Formula; Space group; Theory; CIELAB lightness; Color coordinate a*; CIE b*; C* (CIELAB color)
tetragonal MgRhSr; I4/mmm, tetragonal; DFT-r2SCAN; 76; 1; 7; 7